First-principles data

At the ωB97X-D3(BJ) level, the vapor-phase conversion of GeH4 and Zn(C2H5)2 into GeH3CH2CH3 and ZnH(C2H5) by exchange of ligands shows a ΔS_rxn at 298 K and 1 bar of 15.4 J/(mol K) and a ΔZPE_rxn of 1.6 kJ mol⁻¹.

According to ωB97X-D3(BJ), the gas-phase protolysis Ir(acac)(CO)2 + HI → IrI(CO)2 + Hacac (Hacac: acetylacetone (enol), acac: acetylacetonate) has a ΔS_rxn at 298 K and 1 bar of 59.8 J/(mol K) and a ΔZPE_rxn of 10.4 kJ mol⁻¹.

According to ωB97X-D3(BJ), the gas-phase protolysis Mo(CH2CHCH2)Cp(CO)2 + HI → MoCpI(CO)2 + CH3CHCH2 has a ΔS_rxn at 298 K and 1 bar of 54.1 J/(mol K) and a ΔZPE_rxn of 6.8 kJ mol⁻¹.

At the ωB97X-D3(BJ) level, the vapor-phase conversion of WCl5 and AlI3 into WCl4I and AlClI2 by exchange of ligands shows a ΔS_rxn at 298 K and 1 bar of 16.2 J/(mol K) and a ΔZPE_rxn of 0.2 kJ mol⁻¹.

At the ωB97X-D3(BJ) level, MoO2Br2 + HCl → MoO(OH)Br2Cl (addition, gas phase) shows a ΔS_rxn at 298 K and 1 bar of -133.1 J/(mol K) and a ΔZPE_rxn of 12.5 kJ mol⁻¹.

According to ωB97X-D3(BJ), the gas-phase abstraction Pt(CH3)2(cod) + OH → Pt(cyclo[CH2CH2CHCHCH2CHCHCH])(CH3)2 + H2O (cod: 1,5-cyclooctadiene) has a ΔS_rxn at 298 K and 1 bar of 21.1 J/(mol K) and a ΔZPE_rxn of -3.7 kJ mol⁻¹.

At the ωB97X-D3(BJ) level, the gas-phase reaction HfI4 + Si(NH2)3 → HfI3 + SiI(NH2)3 (second reactant: a molecular model of a K centre, which is a threefold Si with an unpaired electron; surface modeled: silicon nitride) (remark: the pair has a much lower bound form, so the molecule may stay on the site instead) shows a ΔS_rxn at 298 K and 1 bar of 11.9 J/(mol K) and a ΔZPE_rxn of 5.0 kJ mol⁻¹.

According to ωB97X-D3(BJ), the gas-phase conversion of InF3 to In(SiH3)F2 via silylation by Si2H6 with release of SiH3F has a ΔS_rxn at 298 K and 1 bar of 9.6 J/(mol K) and a ΔZPE_rxn of 3.6 kJ mol⁻¹.

At the ωB97X-D3(BJ) level, RhCl3 + HCOOH → Rh(HCOO)Cl2 + HCl (gas-phase protonolysis) (remark: a ground state's spin is unsure) shows a ΔS_rxn at 298 K and 1 bar of -21.1 J/(mol K) and a ΔZPE_rxn of -11.3 kJ mol⁻¹.

According to ωB97X-D3(BJ), the bimolecular gas-phase abstraction step OH + Ga(CH3)3 → H2O + Ga(CH2)(CH3)2 has a ΔS_rxn at 298 K and 1 bar of 12.3 J/(mol K) and a ΔZPE_rxn of 0.5 kJ mol⁻¹.

At the ωB97X-D3(BJ) level, the gas-phase oxidative addition Ir(MeCp) + HCl → IrH(MeCp)Cl shows a ΔS_rxn at 298 K and 1 bar of -159.0 J/(mol K) and a ΔZPE_rxn of 12.2 kJ mol⁻¹.

According to ωB97X-D3(BJ), gas-phase protolytic ligand exchange between MoCl4 and HN(CH3)2 forming Mo(N(CH3)2)Cl3 and HCl has a ΔS_rxn at 298 K and 1 bar of -6.0 J/(mol K) and a ΔZPE_rxn of -13.0 kJ mol⁻¹.

According to ωB97X-D3(BJ), the vapor-phase conversion of CuCl and AlH(CH3)2 into CuH and Al(CH3)2Cl by exchange of ligands has a ΔS_rxn at 298 K and 1 bar of -9.0 J/(mol K) and a ΔZPE_rxn of -3.0 kJ mol⁻¹.

According to ωB97X-D3(BJ), the gas-phase reaction HfCpCl3 + SiH3OH → Hf(OSiH3)Cl3 + CpH (second reactant: a molecular model of a lone silanol, in its smallest model; surface modeled: silica) has a ΔS_rxn at 298 K and 1 bar of 18.9 J/(mol K) and a ΔZPE_rxn of -2.9 kJ mol⁻¹.

According to ωB97X-D3(BJ), the gas-phase reaction of CuCl with NH3 giving the oxidative-addition product CuH(NH2)Cl (remark: a species has a lower, rearranged form; a species is a high-lying triplet, not what would really form) has a ΔS_rxn at 298 K and 1 bar of -100.9 J/(mol K) and a ΔZPE_rxn of -13.5 kJ mol⁻¹.

At the ωB97X-D3(BJ) level, the vapor-phase conversion of MoOCl4 and Al(CH3)3 into MoO(CH3)Cl3 and Al(CH3)2Cl by exchange of ligands shows a ΔS_rxn at 298 K and 1 bar of 12.6 J/(mol K) and a ΔZPE_rxn of 5.7 kJ mol⁻¹.

According to ωB97X-D3(BJ), the gas-phase abstraction Cu(iPr-amd) + OH → Cu(CH3CH(CH3)NC(CH3)NC(CH3)CH3) + H2O (iPr-amd: N,N'-diisopropylacetamidinate) has a ΔS_rxn at 298 K and 1 bar of 1.9 J/(mol K) and a ΔZPE_rxn of -0.1 kJ mol⁻¹.

At the ωB97X-D3(BJ) level, the gas-phase oxidative addition of SiH4 to Ir(acac)(CO)2 to give IrH(SiH3)(acac)(CO)2 (acac: acetylacetonate) shows a ΔS_rxn at 298 K and 1 bar of -126.5 J/(mol K) and a ΔZPE_rxn of 5.8 kJ mol⁻¹.

According to ωB97X-D3(BJ), SiH(CH3)3 + CH3OH → SiH(CH3)2(OCH3) + CH4 (gas-phase protonolysis) has a ΔS_rxn at 298 K and 1 bar of -8.1 J/(mol K) and a ΔZPE_rxn of -2.1 kJ mol⁻¹.

According to ωB97X-D3(BJ), the gas-phase protolysis Ir(EtCp)(chd) + HI → Ir(chd)I + EtCpH (EtCpH: 1-ethylcyclopentadiene, chd: 1,3-cyclohexadiene) has a ΔS_rxn at 298 K and 1 bar of 53.8 J/(mol K) and a ΔZPE_rxn of 9.7 kJ mol⁻¹.

At the ωB97X-D3(BJ) level, the gas-phase silylation Ti(N(CH3)2)2Cl2 + SiH4 → Ti(N(CH3)2)2(SiH3)Cl + HCl shows a ΔS_rxn at 298 K and 1 bar of 9.3 J/(mol K) and a ΔZPE_rxn of -4.1 kJ mol⁻¹.

At the ωB97X-D3(BJ) level, the vapor-phase conversion of MoCl5 and Zn(C2H5)2 into Mo(C2H5)Cl4 and Zn(C2H5)Cl by exchange of ligands shows a ΔS_rxn at 298 K and 1 bar of -12.0 J/(mol K) and a ΔZPE_rxn of 3.6 kJ mol⁻¹.

According to ωB97X-D3(BJ), the vapor-phase conversion of In(CH3)3 and Al(C2H5)3 into In(C2H5)(CH3)2 and Al(C2H5)2(CH3) by exchange of ligands has a ΔS_rxn at 298 K and 1 bar of 13.2 J/(mol K) and a ΔZPE_rxn of 0.3 kJ mol⁻¹.

At the ωB97X-D3(BJ) level, ScCl3 + HCOOH → Sc(HCOO)Cl2 + HCl (gas-phase protonolysis) shows a ΔS_rxn at 298 K and 1 bar of -24.8 J/(mol K) and a ΔZPE_rxn of -10.9 kJ mol⁻¹.

At the ωB97X-D3(BJ) level, the gas-phase abstraction SiH3N(CH3)2 + OH → SiH2N(CH3)2 + H2O shows a ΔS_rxn at 298 K and 1 bar of 5.4 J/(mol K) and a ΔZPE_rxn of 8.5 kJ mol⁻¹.

At the ωB97X-D3(BJ) level, the vapor-phase conversion of RhF6 and BH3 into RhHF5 and BH2F by exchange of ligands (remark: a species has a lower, rearranged form) shows a ΔS_rxn at 298 K and 1 bar of 55.7 J/(mol K) and a ΔZPE_rxn of 1.7 kJ mol⁻¹.

According to ωB97X-D3(BJ), the bimolecular gas-phase abstraction step CH3 + HfCl4 → CH3Cl + HfCl3 has a ΔS_rxn at 298 K and 1 bar of 18.0 J/(mol K) and a ΔZPE_rxn of 17.6 kJ mol⁻¹.

At the ωB97X-D3(BJ) level, the gas-phase reaction MoH2Cp2 + Si(OH)4 → MoH2(OSi(OH)3)Cp + CpH (second reactant: a molecular model of a silanol, in a model with no Si-H; surface modeled: silica) shows a ΔS_rxn at 298 K and 1 bar of 34.8 J/(mol K) and a ΔZPE_rxn of -5.7 kJ mol⁻¹.

At the ωB97X-D3(BJ) level, the gas-phase insertion pathway from WBr5 + SiH2 to W(SiH2Br)Br4 (remark: the bond is only partly broken in the product) shows a ΔS_rxn at 298 K and 1 bar of -167.3 J/(mol K) and a ΔZPE_rxn of 17.7 kJ mol⁻¹.

According to ωB97X-D3(BJ), the gas-phase ligand exchange SiH3N(CH3)2 + SiH2Cl2 → SiH3Cl + SiH2ClN(CH3)2 has a ΔS_rxn at 298 K and 1 bar of -10.1 J/(mol K) and a ΔZPE_rxn of 1.0 kJ mol⁻¹.

At the ωB97X-D3(BJ) level, the vapor-phase conversion of PtCl2(CO)2 and Si2H6 into PtHCl(CO)2 and SiH3SiH2Cl by exchange of ligands shows a ΔS_rxn at 298 K and 1 bar of 29.3 J/(mol K) and a ΔZPE_rxn of 2.6 kJ mol⁻¹.

At the ωB97X-D3(BJ) (ωB97X-V for some structures) level, the gas-phase reaction of Ru(C6H6) with NH3 giving the oxidative-addition product RuH(C6H6)(NH2) shows a ΔS_rxn at 298 K and 1 bar of -153.1 J/(mol K) and a ΔZPE_rxn of 5.9 kJ mol⁻¹.